Simulation summary

r2SCAN shifted to the HSE06 gap gives Na2SnSiO4(CO3) (P21/m) a refractive index at 589 nm (along b) of 1.56, a refractive index at 589 nm (nearly perpendicular to the bc plane) of 1.59 and a refractive index at 589 nm (at 3° from c) of 1.63.
DFT (r2SCAN) gives calcium vanadium oxide (CaV2O6) (C2/m) a bulk over shear modulus of 1.15, a longitudinal sound speed of 4.85 km/s, a transverse sound speed of 3.08 km/s, a mean sound speed of 3.38 km/s, a Debye temperature of 416 K and a minimum lattice thermal conductivity of 1.0 W/(m K).